First-principles data

formula	symmetry	case	method	result
IrPd3Ni4Si8	Cm	neutral C interstitial defect (C_i), 32-atom simulation cell	r2SCAN+rVV10	density of states within about 0.4 eV of the Fermi energy 0.283 states/eV per atom
Mg2TiIn3S8	R-3m	Ca atom occupying a Mg lattice site (Ca_Mg), site fraction 1/4	DFT (PBEsol)	density of states within about 0.4 eV of the Fermi energy 0.287 states/eV per atom; spin polarization near E_F 65.25 %; net spin magnetisation per cell 1.983 μ_B; highest spin magnetic moment among all atomic sites 0.697 μ_B